Simulation summary

Task: estimate the optB88-vdW result for hexagonal close-packed lithium metal.
Answer: softest optical mode frequency at q = 0 (negative if unstable) 136.1 cm⁻¹

Task: estimate the GFN1-xTB (tight binding) result for the indium gallium aluminum nitride In3Ga2AlN6 in P3m1.
Answer: C44 29.74 GPa, Poisson's ratio ν_H in the Hill approximation 0.315, hardness (Vickers, empirical estimate) 5.520 GPa, polycrystalline longitudinal sound velocity 4.954 km/s, transverse elastic wave velocity in the polycrystal 2.573 km/s and Debye temperature derived from elastic moduli 348.3 K